Calculated properties

Calculations on a Si vacancy in chalcopyrite MgSiP₂ with r²SCAN with HSE06 band edges yield a unpaired electrons (charge +2) of 0.00, a unpaired electrons (charge +1) of 1 and a unpaired electrons (charge 0) of 0.00.